First-principles data

Cs2TiCl6 [Fm-3m], at 3 GPa by TASK → average electron effective mass 2.56 m_0
ScLiTe2 [R-3m] by DFT (PBEsol) → lowest zone-center optical phonon frequency (negative if imaginary) 93.26 cm⁻¹
HgSiN2 [P3m1], 10 GPa by PET-OMAD-S (machine-learned potential) → cell volume per atom 11.6 Å^3/atom
AuAg3Mg4 [Im-3m], -1.5% (001) biaxial strain by DFT (PBEsol) → D(E) averaged from about 0.2 eV below to about 0.2 eV above EF 0.286 states/eV per atom